Calculated properties

With ωB97X-D3(BJ), we obtain for the gas-phase silylation NbH3Cp2 + SiH4 → NbH3(SiH3)Cp + CpH a Nb–C interatomic distance for the bond that reacts in the first reactant of 2.37 Å, a Mayer bond order of the reacting Nb-C bond in the first reactant of 2.02, a Nb partial charge in the first reactant (Hirshfeld scheme) of 0.41 e, a R_H–Si (reacting bond in reactant 2) of 1.48 Å and a H–Si Mayer bond order in the second reactant (reacting bond) of 0.96.